Computed values

r2SCAN run on (112̄4)-oriented hexagonal Mn₃SiB surface [P6̄m2] finished: surface formation energy = 1.84 J m-2
r2SCAN run on monoclinic Mn₃Te₄ [C2/m] finished: G-modulus = 16 GPa, elastic modulus (E) = 44 GPa
r2SCAN run on monoclinic Ag₂SiO₅ [P2] finished: calculated E_gap = 0.00 eV
r2SCAN+U run on tetragonal Mg₂VO₄ [I4₁/amd] (remark: the magnetic order is undecided) finished: magnetization M = 0.14 μB per atom
r2SCAN run on (1 3 1)-oriented orthorhombic PbHg₂F₆ surface [Cmce] finished: ionization potential = 7.26 eV
PBEsol+DMFT at 600 K with a fixed double counting, paramagnetic run on TiMoMnRu3Ga2 [Cmme], double counting: fixed, bands: pbesol, kelvin: 600 finished: calculated paramagnetic-phase band gap from dynamical mean-field theory = 0.0 eV, m*/m_band (DMFT) = 2.26, DMFT Sommerfeld coefficient C_el/T per formula unit = 36.3 mJ/(mol K²), maximum persistent local moment μ_loc (one Cartesian component, paramagnetic DMFT) = 1.44 μ_B, largest equal-time local moment along one axis in DMFT = 2.40 μ_B
r2SCAN, Reuss's bound at 300 K run on tetragonal W₄Tc [I4/m] finished: r2SCAN Reuss-averaged bulk modulus at 300 K = 312.8 GPa
r2SCAN run on triclinic Cu₃MoO₃ [P1̄] finished: crystallographic density D_x = 6.25 g/cm³, signed distance to the hull of all other phases (positive above) = 42 meV/atom, atomization energy per atom = 4.84 eV atom⁻¹, Fermi-level density of states = 0.18 per eV per atom
r2SCAN run on orthorhombic Hf₂TiN₄ [Pnma] finished: V/N = 11.4 Å^3/atom
r2SCAN run on orthorhombic Rh₄O₃ [Pmmm] finished: calculated E_gap = 0.00 eV
r2SCAN+rVV10 run on CrNb4Se8 [P63/mmc] finished: formation enthalpy = -1.05 eV atom⁻¹
r2SCAN+rVV10 run on monoclinic La₃MoAs₅ [P2₁/c] finished: formation enthalpy = -1.23 eV atom⁻¹